First-principles data

DFT (r2SCAN) run on fcc Rh(111)/H/fcc Rh(111) junction with 12.4 H atoms per nm², stack given from the bottom upwards, close-packed rows parallel, two leads in alignment (remark: an idealized interface) finished: hydrogen net Bader charge per unit area = -1.2 e/nm²
DFT (r2SCAN) run on two CsCl-type NiAl(110) electrodes joined by 6.9 H atoms per nm², layers listed bottom to top, close-packed directions aligned (remark: an idealized interface; a lower structure may exist) finished: hydrogen net Bader charge per unit area = -3.6 e/nm²